At the PBEsol level, calcium on the barium site in Ba2Ag3GaAl4 intermetallic [C222, #21] (1 in every 6 substituted) shows an energy of substitution of -0.02 eV.

At the PET-MAD-S 1.6 (machine-learned potential) level, Bi substituting for Sb in AuSb [R-3m] (1 in 14) shows an energy of substitution of 0.08 eV.

According to MACE-MPA-0 (machine-learned potential), indium on the gold site (11-fold site) in ZrAu3Al2 intermetallic [P63/mmc, #194] (1 in every 18 substituted) has an energy of substitution of 1.11 eV.

At the HSE06 level, strontium on the barium site in BaUO4 (barium uranate) [Pbcm, #57] (1 in every 4 substituted) shows an energy of substitution of 0.14 eV.

At the rev-vdW-DF2 level, tin on the silicon site in cubic magnesium silicide (1 in every 16 substituted) (remark: doubtful: it includes the strain energy of another functional's geometry) shows an energy of substitution of 0.09 eV.

According to PET-MAD-S 1.6 (machine-learned potential), germanium on the aluminum site (site 2 of 2) in gallium aluminum phosphide (Ga2Al3P5) [C2, #5] (1 in every 9 substituted) has an energy of substitution of 1.47 eV.

According to PBEsol, In substituting for Fe in FePt2Ni [P4/mmm] (1 in 8) has an energy of substitution of -0.47 eV.

According to HSE06, bismuth on the sulfur site (5-fold site) in barium lanthanum silver sulfide (BaLaAgS3) [Cmcm, #63] (1 in every 18 substituted) (remark: doubtful: it includes the strain energy of another functional's geometry) has an energy of substitution of 3.41 eV.

At the r2SCAN level, Ag substituting for Pt in Sr2PtH4 [I4/mmm] (1 in 5) shows an energy of substitution of 1.78 eV.

At the PET-OMat-S (machine-learned potential) level, Re substituting for Al in Nb2AlC MAX phase [P63/mmc] (1 in 8) shows an energy of substitution of 1.64 eV.

At the rMS-RPBEl level, Lu substituting for Y (17-fold site) in Y3Ag3Ga8 [C2/m] (1 in 6) (remark: doubtful: it includes the strain energy of another functional's geometry) shows an energy of substitution of 0.38 eV.

At the r2SCAN level, Sb substituting for Te (next to 6 Sn) in Sn4Ge2S3Te3 [Pm] (1 in 6) shows an energy of substitution of 0.69 eV.

According to BLYP, strontium on the niobium site in A15 triniobium tin [Pm-3n, #223] (1 in every 24 substituted) (remark: doubtful: it includes the strain energy of another functional's geometry) has an energy of substitution of 2.03 eV.

According to r2SCAN, gold on the silver site in SrAg2Al3 intermetallic [P6/mmm, #191] (1 in every 12 substituted) has an energy of substitution of -0.88 eV.

At the HSE06 level, Ga substituting for Se in YSeO3F [P21/c] (1 in 4) shows an energy of substitution of 0.85 eV.

At the HSE06 level, ruthenium on the gold site in NiAs-type AuSn (1 in every 16 substituted) (remark: doubtful) shows an energy of substitution of 0.21 eV.